DFT results

* monoclinic CaLaMgO₆Ta in Pc, (10-1) surface plane, against: GaAs: HSE06, as a correction to r2SCAN+rVV10 HSE06 ionization potential 7.25 eV, electron affinity (EA) from the HSE06 hybrid functional 1.37 eV
* β-silver metavanadate in Cm, (100) surface plane: HSE06, as a correction to r2SCAN+rVV10 HSE06 ionization potential 7.32 eV, electron affinity (EA) from the HSE06 hybrid functional 4.59 eV
* tetragonal O₂Sm₂Te in I4/mmm, (001) surface plane: HSE06, as a correction to r2SCAN+rVV10 (remark: about 1.8 eV less on a face of like energy; 4f levels left out) HSE06 ionization potential 6.49 eV, hybrid-functional (HSE06) electron affinity at the most stable facet 4.34 eV
* rhombohedral ordered Sn₀.₈Ge₀.₂Te₀.₈Se₀.₂ in R3m, (10-14) surface plane: HSE06, as a correction to r2SCAN+rVV10 (remark: a learned potential puts a cut that couldn't be used 0.05 J/m² lower) HSE06 ionization potential 4.11 eV, hybrid-functional (HSE06) electron affinity at the most stable facet 3.84 eV
* orthorhombic GdNO₃ in Cmme, (110) surface plane, atoms: as cut: HSE06, as a correction to r2SCAN+rVV10 HSE06 ionization potential 6.30 eV, electron affinity (EA) from the HSE06 hybrid functional 2.59 eV
* tetragonal GeTe₄Zn₂ in I-4, (100) surface plane: HSE06, as a correction to r2SCAN+rVV10 HSE06 ionization potential 4.93 eV, hybrid-functional (HSE06) electron affinity at the most stable facet 4.06 eV
* zinc blende magnesium selenide, (110) surface plane, atoms: as cut: HSE06, as a correction to r2SCAN+rVV10 HSE06 ionization potential 5.83 eV, electron affinity (EA) from the HSE06 hybrid functional 2.16 eV
* monoclinic Ba₃HfO₁₅Ta₄ in Pc, (010) surface plane: HSE06, as a correction to r2SCAN+rVV10 (remark: a learned potential puts a cut that couldn't be used 0.12 J/m² lower) HSE06 ionization potential 6.73 eV, electron affinity (EA) from the HSE06 hybrid functional 2.89 eV
* rhombohedral ordered In₁.₅Al₀.₅O₃ in R-3, (21-34) surface plane: HSE06, as a correction to r2SCAN+rVV10 HSE06 ionization potential 7.01 eV, hybrid-functional (HSE06) electron affinity at the most stable facet 3.62 eV
* DyHCl2 in P63/mmc, (0001) surface: HSE06, as a correction to r2SCAN+rVV10 (remark: 4f levels left out) HSE06 ionization potential 7.83 eV, electron affinity (EA) from the HSE06 hybrid functional 2.46 eV
* inverse trirutile Cr₂O₆Te, (110) surface plane: HSE06, as a correction to r2SCAN+rVV10 HSE06 ionization potential 7.75 eV, hybrid-functional (HSE06) electron affinity at the most stable facet 4.28 eV
* orthorhombic BaCuLaSe₃ in Pnma, (101) surface plane: HSE06, as a correction to r2SCAN+rVV10 (remark: about 0.9 eV less on a face of like energy) HSE06 ionization potential 5.88 eV, hybrid-functional (HSE06) electron affinity at the most stable facet 3.95 eV
* trigonal AlGeTe₃ in P-31m, (0001) surface plane: HSE06, as a correction to r2SCAN+rVV10 HSE06 ionization potential 5.70 eV, electron affinity (EA) from the HSE06 hybrid functional 4.04 eV
* chalcopyrite AgInS2 in I-42d, (101) surface: HSE06, as a correction to r2SCAN+rVV10 HSE06 ionization potential 6.30 eV, hybrid-functional (HSE06) electron affinity at the most stable facet 4.74 eV
* rhombohedral I₆Tl₂Zr in R-3, (0001) surface plane: HSE06, as a correction to r2SCAN+rVV10 HSE06 ionization potential 6.52 eV, electron affinity (EA) from the HSE06 hybrid functional 4.01 eV
* chalcopyrite cadmium silicon arsenide, (110) surface plane: HSE06, as a correction to r2SCAN+rVV10 HSE06 ionization potential 5.30 eV, hybrid-functional (HSE06) electron affinity at the most stable facet 3.79 eV; vs lab value: CdSiAs2 (chalcopyrite, I-42d): electron affinity 3.85 eV